Calculated properties

We ran r2SCAN+rVV10 on SnTl₄S₄ (P2₁/c) and found that its ⟨V_Bader⟩(Tl) is 29.2 Å3, its ⟨V_Bader⟩(Sn) is 18.1 Å3 and its ⟨V_Bader⟩(S) is 29.8 Å3.
When Cr₄GeTe₈ (F4̄3m) is calculated with r2SCAN+rVV10, the ⟨V_Bader⟩(Cr) is 12.2 Å3, the ⟨V_Bader⟩(Ge) is 22.8 Å3 and the ⟨V_Bader⟩(Te) is 36.0 Å3.
We ran r²SCAN on Be₈PtV₃ (P3m1) and found that its ⟨V_Bader⟩(V) is 11.3 Å3, its ⟨V_Bader⟩(Pt) is 26.5 Å3 and its ⟨V_Bader⟩(Be) is 5.6 Å3.
When K₁₂O₃SI₄ (Im3̄m) is calculated with r2SCAN+rVV10, the ⟨V_Bader⟩(K) is 23.0 Å3, the ⟨V_Bader⟩(O) is 22.7 Å3, the ⟨V_Bader⟩(S) is 40.0 Å3 and the ⟨V_Bader⟩(I) is 63.0 Å3.
We ran r2SCAN+U on CoCrO₄·H₂O (C2/c) and found that its ⟨V_Bader⟩(Co) is 9.1 Å3, its ⟨V_Bader⟩(Cr) is 7.1 Å3, its ⟨V_Bader⟩(O) is 15.5 Å3 and its ⟨V_Bader⟩(H) is 1.8 Å3.
We ran r²SCAN on Pd₅Ca₂Ge₂ (P4/mmm) and found that its ⟨V_Bader⟩(Ca) is 12.7 Å3, its ⟨V_Bader⟩(Pd) is 20.1 Å3 and its ⟨V_Bader⟩(Ge) is 17.9 Å3.
When PdRb₂C₂ (P3̄m1) is calculated with r²SCAN, the ⟨V_Bader⟩(Rb) is 30.5 Å3, the ⟨V_Bader⟩(Pd) is 34.3 Å3 and the ⟨V_Bader⟩(C) is 17.8 Å3.
We ran r²SCAN on Cr₂NpGe₂ (Immm) and found that its ⟨V_Bader⟩(Np) is 21.7 Å3, its ⟨V_Bader⟩(Cr) is 13.8 Å3 and its ⟨V_Bader⟩(Ge) is 21.3 Å3.
We ran r²SCAN on Au₄CuPd₇ (P1̄) and found that its ⟨V_Bader⟩(Pd) is 15.2 Å3, its ⟨V_Bader⟩(Cu) is 11.7 Å3 and its ⟨V_Bader⟩(Au) is 17.1 Å3.
We ran r²SCAN on La₃SrGe₈ (P4̄m2) and found that its ⟨V_Bader⟩(Sr) is 19.6 Å3, its ⟨V_Bader⟩(La) is 23.9 Å3 and its ⟨V_Bader⟩(Ge) is 25.2 Å3.
When VHfNaSe₄ (Cm) is calculated with r2SCAN+rVV10, the ⟨V_Bader⟩(Na) is 10.0 Å3, the ⟨V_Bader⟩(Hf) is 12.9 Å3, the ⟨V_Bader⟩(V) is 10.8 Å3 and the ⟨V_Bader⟩(Se) is 33.6 Å3.
We ran r²SCAN on Ga₂AuPt₂ (P4/mbm) and found that its ⟨V_Bader⟩(Pt) is 18.7 Å3, its ⟨V_Bader⟩(Au) is 19.1 Å3 and its ⟨V_Bader⟩(Ga) is 11.0 Å3.
When NbSrCsSe₄ (P2₁/m) is calculated with r2SCAN+rVV10, the ⟨V_Bader⟩(Cs) is 39.5 Å3, the ⟨V_Bader⟩(Sr) is 20.1 Å3, the ⟨V_Bader⟩(Nb) is 15.4 Å3 and the ⟨V_Bader⟩(Se) is 40.5 Å3.
We ran r²SCAN on yttrium triformate (Y(HCO₂)₃) (R3m) and found that its ⟨V_Bader⟩(Y) is 12.5 Å3, its ⟨V_Bader⟩(H) is 4.2 Å3, its ⟨V_Bader⟩(C) is 5.7 Å3 and its ⟨V_Bader⟩(O) is 13.5 Å3.
We ran r²SCAN on Sr3PtAu3 (C2/m) and found that its ⟨V_Bader⟩(Sr) is 20.1 Å3, its ⟨V_Bader⟩(Pt) is 29.8 Å3 and its ⟨V_Bader⟩(Au) is 34.2 Å3.
We ran r²SCAN on Ga₄Rh₅Co (P4/mmm) and found that its ⟨V_Bader⟩(Co) is 10.5 Å3, its ⟨V_Bader⟩(Rh) is 16.2 Å3 and its ⟨V_Bader⟩(Ga) is 10.7 Å3.
We ran r²SCAN on Ge₂P₂S₆ (P2₁/c) and found that its ⟨V_Bader⟩(Ge) is 20.5 Å3, its ⟨V_Bader⟩(P) is 11.3 Å3 and its ⟨V_Bader⟩(S) is 28.0 Å3.
When Sn₄Fe₂Sc₃ (C2/m) is calculated with r²SCAN, the ⟨V_Bader⟩(Sc) is 12.9 Å3, the ⟨V_Bader⟩(Fe) is 15.5 Å3 and the ⟨V_Bader⟩(Sn) is 30.3 Å3.
We ran r²SCAN on BaIr4Si4 (I4/m) and found that its ⟨V_Bader⟩(Ba) is 25.1 Å3, its ⟨V_Bader⟩(Ir) is 23.9 Å3 and its ⟨V_Bader⟩(Si) is 9.5 Å3.
When AlCuTeO₆ (P4₂nm) is calculated with r²SCAN, the ⟨V_Bader⟩(Cu) is 7.5 Å3, the ⟨V_Bader⟩(Al) is 3.2 Å3, the ⟨V_Bader⟩(Te) is 8.4 Å3 and the ⟨V_Bader⟩(O) is 11.7 Å3.
We ran r²SCAN on Ga₃Pd₅ (Cmmm) and found that its ⟨V_Bader⟩(Pd) is 16.1 Å3 and its ⟨V_Bader⟩(Ga) is 12.0 Å3.
When Pt9Zn2Sb (P4/mmm) is calculated with r²SCAN, the ⟨V_Bader⟩(Pt) is 16.7 Å3, the ⟨V_Bader⟩(Zn) is 9.8 Å3 and the ⟨V_Bader⟩(Sb) is 14.8 Å3.
We ran r2SCAN+rVV10 on NpNa₂K₂S₄ (C2/m) and found that its ⟨V_Bader⟩(K) is 21.7 Å3, its ⟨V_Bader⟩(Na) is 10.1 Å3, its ⟨V_Bader⟩(Np) is 19.8 Å3 and its ⟨V_Bader⟩(S) is 37.6 Å3.
We ran r²SCAN on Cu₁₀Te₄S₁₃ (Cm) and found that its ⟨V_Bader⟩(Cu) is 13.9 Å3, its ⟨V_Bader⟩(Te) is 25.8 Å3 and its ⟨V_Bader⟩(S) is 23.2 Å3.